Calculated properties

Calculations on hafnium tin carbide MAX phase with r²SCAN yield a surface energy of the lowest termination of the easiest face at the C-rich limit of 0.98 J/m² and a work function of the lowest termination of the easiest face at the C-rich limit of 5.15 eV.
With r²SCAN, we obtain for PrIO5 in C2/c, no. 15 an electronic permittivity by r2SCAN of 3.79.
With r²SCAN, we obtain for the (100) surface of InGaAl2O6 in C2/c a surface energy of 0.62 J/m2.
Calculations on intermetallic Pd4Ag7Au in P1, no. 1 (slab: large) with RPBE (remark: relaxed again to a volume 9% larger than its try's) yield an adsorption energy of OH by RPBE of 0.84 eV, an adsorption energy of OOH by RPBE of 4.11 eV and an adsorption energy of OH less that of OOH by RPBE of -3.276 eV.
With the study of adsorption in HSE06 (starting from r²SCAN's structures), we obtain for the (110) surface of Hg2GeSiP4 in I-4, no. 82 an adsorption energy of CO by HSE06 of -0.06 eV.
Calculations on Ag2BiGa2Al7S16 in C2 with r²SCAN yield an electronic permittivity by r2SCAN of 5.22.
With r²SCAN, we obtain for Sc3CdN (scandium cadmium nitride) in Pm-3m, no. 221 a calculated band gap of 0.00 eV.
Calculations on the (010) surface of CdZn2Se3 (cadmium zinc selenide) in Cc, no. 9 with r²SCAN yield an adsorption energy of whole H2 in r2SCAN of -0.06 eV.